{"compound": "La2SH4", "space_group": "R-3m, no. 166", "system": "using the Ac2SH4 cell parameters", "method": "HSE06 hybrid DFT", "calculated Eg^dir [eV]": 2.978}
{"compound": "PtCdF6", "space_group": "R-3, no. 148", "method": "HSE06 hybrid DFT", "calculated Eg^dir [eV]": 4.426}
{"compound": "ZrSn2S3Se3", "space_group": "P3m1", "system": "-0.75% uniaxial strain along [11-20]", "method": "sX-LDA", "calculated Eg^dir [eV]": 1.604, "strain energy per atom [meV atom⁻¹]": 0.506, "uniaxial stress (tension positive) [GPa]": -0.874}
{"compound": "Mg3BN3", "space_group": "P6_3/mmc, no. 194", "system": "(0001) plane strained biaxially by +1.5%, remaining dimensions unchanged", "method": "DFT (PBEsol)", "calculated Eg^dir [eV]": 1.178}
{"compound": "YLu2F3Br6", "space_group": "C2/m", "system": "-1% uniaxial strain along [001]", "method": "HSE06+D3(BJ)", "calculated Eg^dir [eV]": 5.000, "strain energy per atom [meV atom⁻¹]": 0.313, "uniaxial stress (tension positive) [GPa]": -0.368}
{"compound": "SrCsH2F", "space_group": "P4/mmm, no. 123", "method": "DFT-LDA", "calculated Eg^dir [eV]": 2.355}
{"compound": "scheelite-type LuVO4", "space_group": "I41/a", "observed": "LuVO4 (I41/amd): band gap 3.8 eV (single crystal)", "method": "WC", "calculated Eg^dir [eV]": 2.560}
{"compound": "TiCs2F4Cl2", "space_group": "C2/m, no. 12", "system": "under an applied pressure of 1 GPa", "method": "HSE06 hybrid DFT", "calculated Eg^dir [eV]": 4.943}
{"compound": "AgScBaS2Se", "space_group": "Cmcm, no. 63", "method": "HSE06 hybrid DFT", "calculated Eg^dir [eV]": 2.096}
{"compound": "Al8CdCaO14", "space_group": "C2, no. 5", "system": "[010] axis strained uniaxially by +1.5%", "method": "DFT-LDA", "calculated Eg^dir [eV]": 3.245}
{"compound": "NaHClBr", "space_group": "Cm, no. 8", "system": "ε_biax = +1.5% in the (100) plane", "method": "mTASK", "calculated Eg^dir [eV]": 7.858}
{"compound": "CdSrCs2Cl6", "space_group": "Fm-3m, no. 225", "system": "(110) plane strained biaxially by +1.6%, remaining dimensions unchanged", "method": "DFT (PBEsol)", "calculated Eg^dir [eV]": 4.022}
{"compound": "KAsF6", "space_group": "R-3, no. 148", "system": "[0001] axis strained uniaxially by +1.5%", "method": "GLLB-SC", "calculated Eg^dir [eV]": 9.476}
{"compound": "Al5InAs3P3", "space_group": "P3m1, no. 156", "system": "ε_biax = -1% in the (0001) plane", "method": "DD-r2SCANH", "calculated Eg^dir [eV]": 2.360}
{"compound": "hawleyite (CdS)", "system": "+2% strain along [001], no Poisson relaxation", "observed": "unstrained CdS (sphalerite, F-43m): band gap 2.4 eV", "method": "vdW-DF-cx", "calculated Eg^dir [eV]": 0.956}
{"compound": "TaScSr2O6", "space_group": "P4/mmm, no. 123", "method": "HSE06 hybrid DFT", "calculated Eg^dir [eV]": 4.597}